Simulation summary

(001) Ba2Cu(BO3)2 surface [C2/m, No. 12], Ba termination above 2 O by r2SCAN -> displacement of surface barium atoms away from the middle of the slab -0.07 Å
(001) intermetallic Tm3Os surface [Pnma, No. 62], Os termination above Tm by r2SCAN -> displacement of surface osmium atoms away from the middle of the slab -0.66 Å
BaMg2Bi2 [I4/mmm], (101) surface, ending in half a plane of Ba over Mg by r2SCAN+rVV10 -> displacement of surface barium atoms away from the middle of the slab -0.59 Å
FeN2 [Pnnm], (010) surface, ending in N over Fe by r2SCAN -> displacement of surface nitrogen atoms away from the middle of the slab -0.57 Å
Cs3Bi2Br9 [P-3m1], (10-10) surface, ending in half a plane of CsBr over 2 Br by r2SCAN+rVV10 -> displacement of surface bromine atoms away from the middle of the slab -0.03 Å, displacement of surface cesium atoms away from the middle of the slab -0.38 Å
Li4Al3Ge3O12Br [P-43n], (110) surface, ending in half a plane of AlGe over 2 O by r2SCAN -> displacement of surface aluminum atoms away from the middle of the slab -0.54 Å, displacement of surface germanium atoms away from the middle of the slab 0.30 Å
YNiSi [Pnma], (001) surface, ending in Y over NiSi by r2SCAN -> displacement of surface yttrium atoms away from the middle of the slab 0.04 Å
(112) intermetallic Mg2In3Sn3 surface [Pmmm, No. 47], Mg2In3Sn3 termination above Mg2In3Sn3 by r2SCAN -> displacement of surface magnesium atoms away from the middle of the slab -0.19 Å, displacement of surface tin atoms away from the middle of the slab -0.06 Å
DyNi2B2 [C2/c], (11-1) surface, ending in Dy over Ni by r2SCAN -> displacement of surface dysprosium atoms away from the middle of the slab -0.13 Å
Ba3Al3P5 [R-3c], (10-11) surface, ending in Al over Al and P by r2SCAN+rVV10 -> displacement of surface aluminum atoms away from the middle of the slab -0.73 Å
magnesium rhodium telluride (Mg2Rh3Te) [P-3m1, No. 164], (10-10)-oriented surface, half a layer of RhTe termination above MgRh by r2SCAN -> displacement of surface rhodium atoms away from the middle of the slab -0.32 Å, displacement of surface tellurium atoms away from the middle of the slab 0.03 Å
cadmium zinc oxide (Cd3ZnO4) [Pmn21, No. 31], (010)-oriented surface, O termination above CdZnO by r2SCAN -> displacement of surface oxygen atoms away from the middle of the slab -0.04 Å